A surface Cu atom (bonded to H and 9 Cu, and to Al of the adsorbate; 0.1 Å above the adsorbate-free surface's top heavy atom) beside the adsorbed product of the step AlHMe2 → AlMe2* + H* on clean Cu(111) (coverage 1.14 per nm²) was studied in r²SCAN+rVV10 (remark: the product may have lower forms), where its bond length Cu-H equals 1.72 Å, its shortest bond length Cu-Cu equals 2.51 Å, its longest bond length Cu-Cu equals 2.58 Å and its bond length Cu-Al (to the adsorbate) equals 2.63 Å.
monoclinic P21/c Hf$_{0.5}$Zr$_{0.5}$O$_{2}$ co-doped with Zn (6.25%) and W (6.25%) on the cation sublattice (stress-free, one quasi-random Hf14Zr14Zn2W2O64 cell) was studied in DFT (PBEsol) (remark: not checked against measurements), where its shortest edge of the pseudocubic cell equals 5.100 Å, its middle edge of the pseudocubic cell equals 5.174 Å and its longest edge of the pseudocubic cell equals 5.268 Å.
Within rev-vdW-DF2, the reaction HfH(NH2)(Cp)* → HfH(NH2)* + (Cp)* on Hf/N-terminated HfN(100) (remark: a much lower path may exist; DFT didn't follow the whole path) is found to have a Hf-C distance in the transition state (breaking bond) of 3.73 Å, a magnitude of the transition state's imaginary frequency (rigid slab) of 93 cm-1, a net Bader charge on the adsorbate in the transition state of -0.96 e and a zero-point correction to the forward barrier of -0.07 eV.
Within DD-PBE0 on HSE06 geometries, Co replacing La (Co$_\text{La}$) in hexagonal La$_{2}$O$_{3}$ (P$\bar{3}$m1) (charge 0, spin 2, about Cs symmetry, nucleus: La with 7 O at 2.36 to 2.73 Å, 3.96 Å from the atom with the most spin, mean of 2 alike) (remark: hardly checked against measurements for such a metal; the isotropic part lacks core polarization) is found to have an isotropic ¹³⁹La hyperfine coupling a of 4.91 MHz and an axial ¹³⁹La hyperfine coupling b (A∥ = a + 2b) of 0.96 MHz.
substitutional palladium on an tungsten site in a-Ni$_{55}$W$_{45}$ (mean over sites) was studied in DFT (r2SCAN) (remark: this method missed its lab check; a learned potential made the glass; only 1 site gave a value; sites were chosen for an easy hop of the host's atom), where its activation energy of the vacancy hop relative to W's own (barrier difference less binding) equals -0.74 eV.
Mg substituting for Al at the (111) coherent twin boundary in Al$_{3}$Sc (Pm$\bar{3}$m) (a mirror twin, relative to its site in the bulk) was studied in PBEsol on rescaled r²SCAN geometries (VASP) (remark: not checked against measurements; the reference site may not be converged), where its site energy (0.0 Å from the fault's middle, beside 8 Al and 4 Sc) equals 0.021 eV and its site energy (2.3 Å from the fault's middle, beside 8 Al and 4 Sc) equals 0.010 eV.
the reaction Al(N(CH3)2)3* → Al(N(CH3)2)2* + N(CH3)2* on Al-terminated θ-CuAl2(001) precovered with 3.3 (Cp) per nm² (1.83 nm² cell) was studied in harmonic transition-state theory on RPBE//rev-vdW-DF2 (remark: the surface itself rearranges; the layer rearranges into a higher form than its reference, and a lower one may exist; the search may have missed a lower arrangement of the layer; may be too fast, as any rise to the separated fragments isn't counted; the reactant is unbound in this method, so this means little), where its log10 of the forward rate constant in s⁻¹ (200 °C) equals -14.9, its log10 of the forward rate constant in s⁻¹ (300 °C) equals -10.5 and its log10 of the forward rate constant in s⁻¹ (400 °C) equals -7.3.
the surface reaction SiHF_ads → SiH_ads + F_ads on single-crystal Ir(100) was studied in harmonic transition-state theory on RPBE//rev-vdW-DF2, where its log10 of the forward rate constant in s⁻¹ (200 °C) equals -3.9, its log10 of the forward rate constant in s⁻¹ (300 °C) equals -1.1, its log10 of the forward rate constant in s⁻¹ (400 °C) equals 0.9 and its log10 of the backward rate constant in s⁻¹ (300 °C, per site at unit coverages) equals 2.2.